Within r2SCAN, La substituting for Ca in CaRuZn (space group C2/m) (1 in 12) is found to have a D(E) averaged from about 0.4 eV below to about 0.4 eV above E_F of 0.608 states/eV per atom. Mn7Fe9 (space group Pm-3m) was studied in TASK, where its D(E) averaged from about 0.4 eV below to about 0.4 eV above E_F equals 1.160 states/eV per atom, its spin polarization near E_F equals -34.73 % and its maximum site-projected spin moment equals 3.296 μB. Within r2SCAN, As8ScTi7 (space group Cm, #8) is found to have a D(E) averaged from about 0.4 eV below to about 0.4 eV above E_F of 0.524 states/eV per atom and a mixing energy relative to ScAs and TiAs in the P63/mmc structure of 12.54 meV/atom. Neutral interstitial H (H_i) in Ag3Al4Zn4 (space group P-1, #2) (33-atom cell) was studied in HISS, where its D(E) averaged from about 0.4 eV below to about 0.4 eV above E_F equals 0.234 states/eV per atom.